DFT results

| crystal | system | method | magnetisation integrated within the SiCl group's atomic spheres at t = 118.64 fs [μB] | magnetisation integrated within the SiCl group's atomic spheres at t = 147.24 fs [μB] | magnetisation integrated within the SiCl group's atomic spheres at t = 182.44 fs [μB] |
|---|---|---|---|---|---|
| Si₀.₅Ge₀.₅(100)-(2×1):H surface (initially one H per dimer atom) with HCl added at a coverage of 0.8 nm⁻² | recoil ejection of SiCl from the surface, outward-normal kick to the whole SiCl group, 1 Si-Si and 2 Si-Ge bonds to the surface, Si 1.93 Å below the highest atom, 1.22 nm² cell, 0 K, one trajectory, 8.763 eV recoil | r2SCAN molecular dynamics | 0.21 | 0.28 | 0.27 |